Simulation summary

| Compound | Case | Method | Remark | Smallest bonded W–F distance [Å] | W-F bond length (max) [Å] | W–Ru bond length to the surface [Å] | Height z (z = 0 at the top heavy atom of the adsorbate-free surface) [Å] |
|---|---|---|---|---|---|---|---|
| clean (0001) surface of ruthenium | W atom (in F4W; bonded to 4 F, and to Ru of the surface) of the adsorbed product of the step WF5* → WF4* + F* (earlier: WF6 dissociates at its bond to F), adsorption density 0.99 nm⁻² | r2SCAN+rVV10 | the product may have lower forms | 1.85 | 1.95 | 2.28 | 2.3 |